* monoclinic HfO2 (space group P2_1/c, #14), Lu-Ta pair (Lu_Hf–Ta_Hf), defect charge of 0: r2SCAN (remark: such values missed their lab check) initial-state ΔBE(O 1s) vs. defect-free crystal (single atom at r = 4.1 Å from defect center) -0.15 eV
* tetragonal ZrSiO4 (space group I4_1/amd, #141), La-vacancy pair (La_Zr–V_O), defect charge of +1: r2SCAN (remark: such values missed their lab check) initial-state ΔBE(O 1s) vs. defect-free crystal (single atom at r = 2.3 Å from defect center) 0.14 eV, initial-state O 1s core-level binding-energy shift relative to the perfect crystal, averaged over 2 atoms 2.5 Å from the defect center -0.09 eV, initial-state O 1s core-level binding-energy shift relative to the perfect crystal, averaged over 2 atoms 2.6 Å from the defect center -0.23 eV, initial-state O 1s core-level binding-energy shift relative to the perfect crystal, averaged over 2 atoms 3.2 Å from the defect center 0.46 eV, oxygen 1s initial-state chemical shift in binding energy, referenced to the perfect lattice and averaged over the 2 atoms in the lower-valued of 2 distinct sets lying 3.3 Å from the centre of the defect -0.15 eV, oxygen 1s initial-state chemical shift in binding energy, referenced to the perfect lattice and averaged over the 2 atoms in the higher-valued of 2 distinct sets lying 3.3 Å from the centre of the defect 0.18 eV